{"formula": "initially bare a-Al2O3 with 2.7 HBr adsorbed per nm²", "case": "lateral cell area of 1.11 nm²", "xc": "r²SCAN+rVV10", "remark": "a rebuilt layer, which a real surface needn't reach; from a provisional projection; one patch of a glass that a learned potential made", "mean ICOHP per Br-Al bond, added Br with 1 Al neighbors [eV]": -6.10, "average covalent bond order ICOBI between Br and Al for newly added Br bonded to 1 Al": 0.78}